Computed values

CoIr₂Si₆ (space group P3̄m1, #164)
functional: DFT-PBEsol
computed band gap: 0.0 eV